| crystal | case | functional | remark | result |
|---|---|---|---|---|
| HCHO adsorbed on Cl-terminated Si(100)-(2×1) with one Cl per dimer atom | intact molecule, surface coverage 0.85 nm^-2 | r2SCAN+rVV10 | at best metastable, as a reacted form is lower in r2SCAN+rVV10 | q_ads (Bader, net) -0.01 e; vacuum energy level shift on adsorption 0.27 eV |
| P(NMe2)3 adsorbed on bare Cu(111) | intact molecule, surface coverage 1.14 nm^-2 | r2SCAN+rVV10 | - | q_ads (Bader, net) 0.15 e; ΔWF on adsorption -1.88 eV |
| AlMeCl2 adsorbed on β-Si3N4(0001) with 6.0 NH2 and 6.0 NH per nm² | intact molecule, surface coverage 0.67 nm^-2 | r2SCAN+rVV10 | - | q_ads (Bader, net) -0.02 e; vacuum energy level shift on adsorption 1.22 eV |
| ZrCpCl2 adsorbed on Si-terminated ZrSi2(021) (axes c < a < b) | - | rev-vdW-DF2 | - | total net Bader charge summed over the adsorbate atoms 0.00 e; Δφ on adsorption at 0.92 nm² per adsorbate -0.55 eV; wavenumber of the stiffest harmonic adsorbate mode 3158 1/cm |
| Ru(PF2)(PF3) adsorbate on Ru(0001) | - | rev-vdW-DF2 | - | total net Bader charge summed over the adsorbate atoms -0.13 e; Δφ on adsorption at 1.02 nm² per adsorbate 0.05 eV; wavenumber of the stiffest harmonic adsorbate mode 811 1/cm |
| SiH3SiH2(ads) on CoSi2(111) with Si termination | - | rev-vdW-DF2 | a bond is so stretched that an adsorbate may be little more than its pieces | total net Bader charge summed over the adsorbate atoms -0.15 e; Δφ on adsorption at 1.12 nm² per adsorbate -0.26 eV; wavenumber of the stiffest harmonic adsorbate mode 2130 1/cm |
| MoCp adsorbed on Mo(321) | - | rev-vdW-DF2 | - | total net Bader charge summed over the adsorbate atoms -1.06 e; Δφ on adsorption at 1.11 nm² per adsorbate -0.47 eV; wavenumber of the stiffest harmonic adsorbate mode 3062 1/cm |
| Ir(acac)(CO)2 adsorbed on Ir(111) precovered with 5.6 CO per nm² | 1.61 nm² cell, acac: acetylacetonate | rev-vdW-DF2 | - | total net Bader charge summed over the adsorbate atoms -0.06 e; adsorption-induced work function shift Δφ -0.95 eV; wavenumber of the stiffest harmonic adsorbate mode 3126 1/cm |
| CN adsorbate on Si-terminated RhSi(011) with the MnP structure (lattice axes b < a < c) | - | rev-vdW-DF2 | - | total net Bader charge summed over the adsorbate atoms -0.85 e; Δφ on adsorption at 1.58 nm² per adsorbate 0.70 eV; wavenumber of the stiffest harmonic adsorbate mode 2163 1/cm |
| H2O2 adsorbed on hydroxylated bixbyite Y2O3(111), with 3.1 bridging OH per nm² | coverage 0.52 per nm², intact | r2SCAN+rVV10 | at best metastable, as a reacted form is lower in r2SCAN+rVV10; a bond of the surface opens | q_ads (Bader, net) -0.12 e; vacuum energy level shift on adsorption 0.37 eV |
| atomic O adsorbed on Rh(211) precovered with 1.7 hfac per nm² | 1.78 nm² cell, hfac: hexafluoroacetylacetonate | rev-vdW-DF2 | the search may have missed a lower arrangement of the layer | total net Bader charge summed over the adsorbate atoms -0.69 e; adsorption-induced work function shift Δφ 0.09 eV; wavenumber of the stiffest harmonic adsorbate mode 547 1/cm |
| SiH2Cl2 on fluorinated anatase TiO2(101) (5.2 terminal and 5.2 bridging F per nm²) | intact molecule, surface coverage 0.86 nm^-2 | r2SCAN+rVV10 | - | q_ads (Bader, net) 0.04 e; vacuum energy level shift on adsorption -0.26 eV |
| Ni(EtCp) adsorbed on Si-terminated NiSi2(111) | - | rev-vdW-DF2 | - | total net Bader charge summed over the adsorbate atoms -0.66 e; Δφ on adsorption at 1.15 nm² per adsorbate -0.52 eV; wavenumber of the stiffest harmonic adsorbate mode 3127 1/cm |
| H2O on θ-TaN(0001) carrying a complete NH overlayer in the lattice sites of the next N layer | intact molecule, surface coverage 1.12 nm^-2 | r2SCAN+rVV10 | an idealized termination | q_ads (Bader, net) -0.02 e; ΔWF on adsorption 0.39 eV |
| CH3NC(ads) on RuAl(100) with Al termination | - | rev-vdW-DF2 | - | total net Bader charge summed over the adsorbate atoms -2.40 e; Δφ on adsorption at 1.07 nm² per adsorbate 0.19 eV; wavenumber of the stiffest harmonic adsorbate mode 2981 1/cm |
| CHCHCHC(ads) on NbSi2(10-12) with Si termination | - | rev-vdW-DF2 | - | total net Bader charge summed over the adsorbate atoms -2.54 e; Δφ on adsorption at 1.53 nm² per adsorbate -0.31 eV; wavenumber of the stiffest harmonic adsorbate mode 3014 1/cm |
| SiHCl2 on Co/Si-terminated CoSi(100) in the presence of preadsorbed chlorine (8.5 × 10¹⁴ atoms/cm²) | simulation cell of 1.17 nm² in the surface plane | rev-vdW-DF2 | the surface itself rearranges; the layer rearranges into a higher form than its reference, and a lower one may exist | total net Bader charge summed over the adsorbate atoms -0.02 e; adsorption-induced work function shift Δφ 0.49 eV; wavenumber of the stiffest harmonic adsorbate mode 2162 1/cm |
| HfCl4/freestanding 1L-MoS2 with V_S in the top S plane at a concentration of 1 per 16 sites of that plane | intact molecule, surface coverage 0.72 nm^-2 | r2SCAN+rVV10 | - | q_ads (Bader, net) -0.01 e; vacuum energy level shift on adsorption 0.08 eV |
| atomic F adsorbed on AlN(10-10), with one OH on each top Al and one H on each top N | coverage 1.08 per nm² | r2SCAN+rVV10 | the surface is metastable, as it has a lower form; a bond of the surface opens | q_ads (Bader, net) -0.90 e; vacuum energy level shift on adsorption -0.17 eV; absolute Hirshfeld spin moment of the adsorbate 0.00 μB |
| cyclo[CCHCHCHCHCH] adsorbed on Pt(111) | - | rev-vdW-DF2 | - | total net Bader charge summed over the adsorbate atoms 0.07 e; Δφ on adsorption at 1.29 nm² per adsorbate -1.07 eV; wavenumber of the stiffest harmonic adsorbate mode 3075 1/cm |
| EtOH adsorbed on amorphous SiO2 with 4.1 OH per nm² | intact molecule, surface coverage 0.69 nm^-2 | r2SCAN+rVV10 | one small patch, and a learned potential made the glass; the surface is metastable, as it has a lower form | q_ads (Bader, net) 0.04 e; vacuum energy level shift on adsorption -0.11 eV |
| atomic Cl adsorbed on bare Ti(0001) | coverage 0.84 per nm² | r2SCAN+rVV10 | the slab's magnetism is unchecked; the slab's magnetism is probably much exaggerated; some Bader basins are ill defined | q_ads (Bader, net) -0.80 e |
| acetone adsorbed on bare TiN(100) | intact molecule, surface coverage 0.86 nm^-2 | r2SCAN+rVV10 | - | q_ads (Bader, net) -1.01 e; ΔWF on adsorption 0.55 eV |
| NH3/β-Mo2N(001) (clean surface) | intact molecule, surface coverage 0.69 nm^-2 | r2SCAN+rVV10 | the surface is metastable, as it has a lower form | q_ads (Bader, net) 0.07 e; ΔWF on adsorption -0.51 eV |
| AlCpCl adsorbed on Al-terminated Al3Ta(110) | - | rev-vdW-DF2 | - | total net Bader charge summed over the adsorbate atoms -0.49 e; Δφ on adsorption at 1.4 nm² per adsorbate -0.30 eV; wavenumber of the stiffest harmonic adsorbate mode 3132 1/cm |
| cyclo[CH2CH2CH2CH2CH] adsorbed on Sc/Si-terminated ScSi(010) (axes c < a < b) | - | rev-vdW-DF2 | the program warned about an electronic state | total net Bader charge summed over the adsorbate atoms -0.70 e; Δφ on adsorption at 1.16 nm² per adsorbate -0.19 eV; wavenumber of the stiffest harmonic adsorbate mode 2989 1/cm |
| AlBrCl3* on Al/Sc-terminated Al3Sc(111) | - | rev-vdW-DF2 | - | total net Bader charge summed over the adsorbate atoms -0.83 e; Δφ on adsorption at 1.16 nm² per adsorbate 0.83 eV; wavenumber of the stiffest harmonic adsorbate mode 557 1/cm |
| SiCl2F/RuSi(110) (CsCl-type, Ru/Si-terminated) | - | rev-vdW-DF2 | - | total net Bader charge summed over the adsorbate atoms -0.12 e; Δφ on adsorption at 0.97 nm² per adsorbate 0.44 eV; wavenumber of the stiffest harmonic adsorbate mode 828 1/cm |
| Hf(NEt2)4 adsorbed on amorphous HfO2 with 6.7 OH per nm² | intact molecule, surface coverage 0.42 nm^-2 | r2SCAN+rVV10 | one small patch, and a learned potential made the glass; at best metastable, as a reacted form is lower in r2SCAN+rVV10 | q_ads (Bader, net) 0.04 e; vacuum energy level shift on adsorption -0.18 eV |
| Al(N(CH3)2)2 adsorbed on Al/Ni-terminated NiAl(110) | - | rev-vdW-DF2 | - | total net Bader charge summed over the adsorbate atoms 0.25 e; Δφ on adsorption at 0.94 nm² per adsorbate -1.39 eV; wavenumber of the stiffest harmonic adsorbate mode 2979 1/cm |
| CHCC adsorbate on Ni(111) | - | rev-vdW-DF2 | - | total net Bader charge summed over the adsorbate atoms -0.79 e; Δφ on adsorption at 0.85 nm² per adsorbate -0.25 eV; wavenumber of the stiffest harmonic adsorbate mode 3033 1/cm |
| AlCpCl adsorbed on Al/Co-terminated CoAl(110) | - | rev-vdW-DF2 | - | total net Bader charge summed over the adsorbate atoms -0.38 e; Δφ on adsorption at 0.91 nm² per adsorbate -0.19 eV; wavenumber of the stiffest harmonic adsorbate mode 3046 1/cm |